Calculated properties

formula, symmetry, theory, result
ordered Tl₂S₀.₅Te₀.₅, P1̄, r2SCAN meta-GGA, G_VRH 7.96 GPa; E_Hill 20.58 GPa; Hill-averaged Poisson ratio 0.293; isotropic aggregate VP 1.852 km/s; shear sound speed (polycrystalline) 1.002 km/s; Debye temperature from elastic constants 102.6 K
Cd₂Hg₈Se₃S₅Te₂, C2, Stillinger-Weber (force field), G_VRH 21.06 GPa; E_Hill 56.10 GPa; maximum zone-centre phonon frequency ω_max of the modelled cell 342.4 cm^-1; mixing enthalpy with respect to I4̄m2 CdHg₄Se₄Te and I4̄m2 CdHg₄S₄Te -0.092 meV per atom; Hill-averaged Poisson ratio 0.332; isotropic aggregate VP 3.341 km/s